Crystal; Space group; System; Method; Remark; Result; measured
Fe2SbSe4Cl; No. 15; -; r2SCAN+rVV10; -; volume 24.8 Å³/atom; -
Li2MnNi4Ga3; No. 166; -; r2SCAN meta-GGA; -; "shear modulus 56 GPa; Young's modulus 144 GPa"; -
Y2Ni2Ir2P3; No. 119; -; r2SCAN meta-GGA; -; "shear modulus 86 GPa; Young's modulus 221 GPa"; -
Ba2VO4; No. 139; -; r2SCAN+U+rVV10; -; "density 6.17 g/cm³; energy above competing phases -4 meV/atom"; -
CaRu2Ge2; No. 139; -; r2SCAN meta-GGA; -; bulk modulus 113 GPa; -
Mn3CrPN5; P21; -; r2SCAN meta-GGA; -; formation energy -0.63 eV/atom; -
YMn3Co2; No. 65; -; r2SCAN meta-GGA; -; magnetic moment 0.77 μB/atom; -
KNiBr3; No. 62; -; r2SCAN+rVV10; -; volume 25.7 Å³/atom; -
CsCu3CdF12; No. 198; -; r2SCAN meta-GGA; -; "largest atomic moment 1.17 μB; magnetisation 0.00 T; lead of parallel spins over the best other order -85 meV per magnetic atom"; -
Cs2FeTiO4; No. 82; -; r2SCAN+U; -; formation energy -2.29 eV/atom; -
calcite-type CrBO3; -; -; r2SCANh; -; calculated band gap 3.97 eV; -
Gd2Rh11H7; No. 123; -; r2SCAN meta-GGA; -; bulk modulus 166 GPa; -
BaB2O3F2; No. 157; gap: HSE06, wavelength: 589, thickness: 500; r2SCAN with independent particles and HSE06's gap, where absorption reaches 1 per μm; by direct transitions alone, 0.24 eV above the indirect gap; photon energy at which absorption reaches 1 per μm 9.19 eV; -
YMnO3; No. 146; -; r2SCAN+U; -; density 5.51 g/cm³; YMnO3 (hexagonal, P63cm): density = 5.14 g/cm³ (single crystal)
HfMnRh2; No. 123; -; r2SCAN meta-GGA; -; "density 11.57 g/cm³; energy above competing phases 33 meV/atom; cohesive energy 5.91 eV/atom; states at Fermi level 0.20 per eV per atom"; -
NaYSe2; No. 227; -; GGA-PBE; -; volume 25.8 Å³/atom; -